According to ωB97M-V/SMD//B3LYP-D4, the intermediate in the aqueous cleavage of the Si-C bond of Si(OH)F2-CH2SiH3 (a cluster model of SiC or SiCO) by HF with H3O⁺ (3 further explicit waters, etchant at 1 mol/L, its parts already together, associative path; at this point: adduct) has a Wiberg bond order between the central Si and the leaving C of 0.76, an IAO charge on the central Si atom of 1.93 e and an IAO charge q(C) of the leaving atom of -1.13 e.
At the ωB97M-V/SMD//B3LYP-D4 level, the second transition state in the aqueous cleavage of the Si-C bond of SiF3-C2H5 (a cluster model of a low-k film, as made or after a plasma) by HF2⁻ (3 further explicit waters, etchant at 1 mol/L, associative path; at this point: Si-F forms and H transfer) shows a Wiberg bond order between the central Si and the leaving C of 0.72, an IAO charge on the central Si atom of 1.91 e, an IAO charge q(C) of the leaving atom of -0.74 e and a Wiberg bond index of the forming Si–F bond of 0.22.
According to ωB97M-V/SMD//B3LYP-D4, SiF3-C(SiH3)3 in an aqueous medium (before reaction begins at the bond denoted by the dash) has a Wiberg bond order between the central Si and the leaving C of 0.81, an IAO charge on the central Si atom of 2.01 e, an IAO charge q(C) of the leaving atom of -1.49 e, an E_HOMO of -11.142 eV and a lowest virtual orbital energy εL (possibly a diffuse state) of 0.805 eV.